First-principles data

Crystal	Symmetry	Theory	Mean density of states in a window of roughly ±0.4 eV centred on E_F [states/eV per atom]
Zr2Nb4C3N3	P3m1, #156	WC	0.299